trigonal ordered Zn<sub>0.5</sub>Hg<sub>0.5</sub>Te (P3m1), ε<sub>biax</sub> = +3% in the (11-20) plane, all other strains zero
functional: SevenNet-l3i5 (machine-learned potential)
remark: without LO-TO splitting
highest phonon wavenumber at q = 0 (without LO–TO splitting): 148 cm^-1

rhombohedral KTaF<sub>6</sub> (R-3m), in the unit cell of TlTaF<sub>6</sub>
functional: GGA-PBEsol
remark: without LO-TO splitting
highest phonon wavenumber at q = 0 (without LO–TO splitting): 673 cm^-1

monoclinic ThSe<sub>2</sub>Cl<sub>2</sub> (C2/m)
functional: HSE06+D3(BJ)
remark: without LO-TO splitting
highest phonon wavenumber at q = 0 (without LO–TO splitting): 302 cm^-1

Ba2Cd3AgGe4 (C222)
functional: GGA-PBEsol
remark: without LO-TO splitting
highest phonon wavenumber at q = 0 (without LO–TO splitting): 214 cm^-1

rhombohedral YNaO<sub>2</sub> (R-3m), in the unit cell of YCuO<sub>2</sub>
functional: r²SCAN
remark: without LO-TO splitting
highest phonon wavenumber at q = 0 (without LO–TO splitting): 762 cm^-1

α-KrF<sub>2</sub>, at 6 GPa
functional: rVV10
remark: without LO-TO splitting
highest phonon wavenumber at q = 0 (without LO–TO splitting): 477 cm^-1

hexagonal SrAuAs (P-6m2)
functional: GGA-PBEsol
remark: without LO-TO splitting
highest phonon wavenumber at q = 0 (without LO–TO splitting): 167 cm^-1

orthorhombic TaRuPtNi (Pmmm)
functional: GGA-PBEsol
remark: without LO-TO splitting
highest phonon wavenumber at q = 0 (without LO–TO splitting): 228 cm^-1